Calculated properties

ordered MoTe1.25Se0.75, sheet by Stillinger-Weber (force field) (remark: doubtful: the cell and its end members may not have kept one structure) -> mixing energy relative to isostructural MoSe2 and MoTe2 sheets 20.24 meV atom⁻¹